formula; space group; case; theory; remark; result; expt.
tetragonal InGaTe5; I-4, no. 82; -; hybrid DFT (HSE06); -; "theoretical smallest direct gap 1.54 eV; theoretical band gap including spin-orbit coupling 1.46 eV"; -
triclinic Cr2Ti3GeO11; P-1, no. 2; -; r²SCAN+U; -; "maximum local magnetic moment 2.40 μB; μ_0M_s 0.00 T; magnetic energy difference ΔE = E_other − E_FM (lowest-energy other order) -10 meV per magnetic atom"; -
tetragonal CuMgCdInTe4; I-4, no. 82; -; r²SCAN+rVV10; -; "shear modulus 17 GPa; Young's modulus E 44 GPa"; -
Tb3HfS6; P21/m; -; r²SCAN+rVV10; -; "maximum plasma energy ħω_p 1.81 eV; ratio of the highest to the intermediate plasma energy ħω_p 1.5"; -
trigonal Sc2Ti5Ge2N10; P-3m1, no. 164; -; r²SCAN+rVV10; -; E_f -1.58 eV atom⁻¹; -
Cu2CdSnTe3S; Cm; (001) surface; r²SCAN+rVV10; -; surface energy per unit area 0.42 J/m^2; -
rhombohedral ZnSi2Te; R3m, no. 160; (01-18)-oriented surface; r²SCAN+rVV10; may be polar; surface energy per unit area 0.85 J/m^2; -
trigonal Y4C12P3; P-3m1, no. 164; spin-orbit: if heavy; DFT (r2SCAN); -; "smallest principal value of the phonon-limited resistivity tensor at 300 K 18.51 μΩ cm; maximum-to-minimum directional resistivity ratio 3.97; Ziman resistivity ρ_e-ph at T = 77 K (r²SCAN plus SOC correction, if any) 3.13 μΩ cm; phonon-limited TCR at 300 K (r2SCAN, including any SOC correction) 0.423 % per K; τ_Drude (300 K, r2SCAN, SOC-corrected where applicable) 15.3 fs; plasma energy ħω_p calculated with r2SCAN, including any SOC shift 3.61 eV"; -
tetragonal CsCuO; I4/mmm, no. 139; temperature: 300; Boltzmann equation in PET-MAD, on a structure that the potential relaxed and DFT didn't; -; "relative weight of the Wigner coherence term in κ_lat at 300 K (BTE with an ML interatomic potential) 12.05 %; τ_4ph⁻¹/τ_tot⁻¹ for heat-carrying phonons at T = 300 K (machine-learned potential, Boltzmann equation) 10.6 %; phonon MFP at 50% of cumulative κ_L at 300 K from the Boltzmann transport equation with an MLIP 14.1 nm; a-axis lattice thermal conductivity at 300 K (BTE, machine-learned potential) 1.09 W/m·K; κ_lat along the b axis at 300 K from the phonon Boltzmann equation with a machine-learned potential 1.09 W/m·K; κ_L,c(300 K) from MLIP + phonon BTE 1.41 W/m·K"; -
CaCN2; R-3m; -; r²SCANh; -; E_f -1.02 eV atom⁻¹; formation enthalpy = -85 kcal/mol (298 K)
rhombohedral NiPdO3; R-3, no. 148; start: r²SCAN; G₀W₀@r²SCAN; -; "fundamental gap from single-shot GW on top of r²SCAN 2.00 eV; minimum spin-conserving direct band gap (r2SCAN+G0W0) 2.07 eV; spin splitting of the conduction band edge (r2SCAN+G0W0) 0.00 eV; spin splitting ΔE_VBM (G₀W₀/r²SCAN) 0.00 eV"; -
RbNaMgCl4; Pmc21; -; DFT (r2SCAN); -; net magnetic moment μ 0.00 μB per atom; -
orthorhombic HgAsP; Pna21, no. 33; temperature: 600, bands: hse06, carriers: holes, doping: 19; strained cells' levels (r²SCAN, without spin-orbit coupling); -; hole deformation potential Ξ_h 2.1 eV; -
cubic PtInGa; F-43m, no. 216; -; DFT (r2SCAN); -; "shear modulus 24 GPa; Young's modulus E 68 GPa"; -
trigonal Ge3NbN5; P-3m1, no. 164; -; r²SCAN, for the best-conducting or the mean polarisation; -; interband onset energy (interband ε₂ = 1, best-conducting or average polarisation) 1.90 eV; -
orthorhombic ScSbSe3; Pnma, no. 62; -; hybrid DFT (HSE06); -; "theoretical smallest direct gap 1.77 eV; theoretical band gap including spin-orbit coupling 1.66 eV; density ρ 4.92 g/cm³; decomposition energy ΔE_d (compound minus competing phases) -2 meV atom⁻¹"; -
trigonal MoAlSi; P3212, no. 153; -; DFT (r2SCAN); -; net magnetic moment μ 0.00 μB per atom; -
rhombohedral YInSe2; R-3m, no. 166; (0001)-oriented surface; r²SCAN+rVV10; -; valence band maximum below the vacuum level 4.47 eV; -
Y3SiC; Pm-3m; -; DFT (r2SCAN); -; E_f -0.58 eV atom⁻¹; -
AcGaO3; Pm-3m; -; r²SCAN, harmonic; -; "r2SCAN frequency of the lowest optical mode at Γ (negative values denote imaginary frequencies) 125 cm⁻¹; maximum Γ-point phonon frequency ω_max (r²SCAN, no non-analytic term correction) 590 cm⁻¹; DFT (r2SCAN) frequency of the lowest-lying period-doubling lattice mode (imaginary taken as negative) -101 cm⁻¹; largest imaginary phonon frequency (r2SCAN, given as negative, 0 if none) -101 cm⁻¹; maximum phonon wavenumber at the r2SCAN level 741 cm⁻¹; octahedral rotation mode frequency (r2SCAN, negative means imaginary) -101 cm⁻¹"; -
hexagonal Sn3TaSe2; P63/mmc, no. 194; -; DFT (r2SCAN); -; "E_p,mid/E_p,max of the three principal plasma energies 1; flat-surface absorptance averaged over the solar spectrum 29 %; luminous transmittance in daylight (10 nm film) 22 %; −ε′/ε″ (633 nm) 0.36; R(633 nm) 75 %; reflectance difference between polarizations at 633 nm 18 points"; -
cubic PaOsSb; F-43m, no. 216; -; DFT (r2SCAN); -; E_f -0.44 eV atom⁻¹; -
triclinic Cu2In2SnS5; P1, no. 1; -; r²SCAN+rVV10, an upper bound; -; "stabilisation energy of the polar phase relative to the non-polar reference 12.4 meV atom⁻¹; energy barrier for polarization reversal 79.9 meV atom⁻¹"; -
tetragonal Ga2Ti2O7; I4/m, no. 87; (130)-oriented surface; DFT (r2SCAN); -; surface energy per unit area 1.05 J/m^2; -
orthorhombic CsCl3; Pnma, no. 62; -; HSE06+D3; -; E_f -1.26 eV atom⁻¹; -
rhombohedral Re2Os; R3m, no. 160; -; vdW-DF-cx; -; "density ρ 21.62 g/cm³; decomposition energy ΔE_d (compound minus competing phases) 53 meV atom⁻¹; density of states at the Fermi level 0.83 per eV per atom"; -
rhombohedral YInTeSe; R3m, no. 160; temperature: 300, bands: hse06, carriers: electrons, doping: 19; strained cells' stresses (r²SCAN+rVV10); -; longitudinal modulus used as AMSET input 66 GPa; -
orthorhombic LiBa2AlSi2; Ibam, no. 72; -; r²SCAN with spin-orbit coupling; -; E_inv (r2SCAN, negative for inverted bands) -0.24 eV; -
monoclinic Pd3SnO8; P21/m, no. 11; -; DFT (r2SCAN); -; "density ρ 6.43 g/cm³; cohesive energy 3.96 eV atom⁻¹"; -
triclinic LaMo3O6; P-1, no. 2; -; hybrid DFT (HSE06); -; "theoretical smallest direct gap 1.71 eV; density ρ 6.80 g/cm³; decomposition energy ΔE_d (compound minus competing phases) 27 meV atom⁻¹"; -
cubic platinum(IV) sulfide; Fd-3m, no. 227; -; G₀W₀@r²SCAN, with spin-orbit coupling where it matters, averaged at 300 K, over all directions; -; mean G₀W₀ electron effective mass 0.59 m_e; -
trigonal Li6Mg7Ni12Ta2O27; P-3m1, no. 164; -; r²SCAN+U; -; "maximum local magnetic moment 1.67 μB; μ_0M_s 0.00 T; magnetic energy difference ΔE = E_other − E_FM (lowest-energy other order) -48 meV per magnetic atom"; -